Calculated properties

crystal; space group; system; method; remark; energy of substitution [eV]
Cd7MgO8; P3m1; copper substitutional on cadmium (site 2 of 3), 1 in 21; r2SCAN; -; 1.76
Pd13W3; Amm2; hafnium substitutional on tungsten (next to 11 Pd and 1 W), 1 in 6; HSE06; doubtful: it includes the strain energy of another functional's geometry; -3.32
Al2Au8Y; C2/m; zirconium substitutional on yttrium, 1 in 4; BLYP; doubtful: it includes the strain energy of another functional's geometry; 1.58
B2Ir5Mg2Ti; P4/mbm; tantalum substitutional on titanium, 1 in 4; optB88-vdW; doubtful: it includes the strain energy of another functional's geometry; 0.77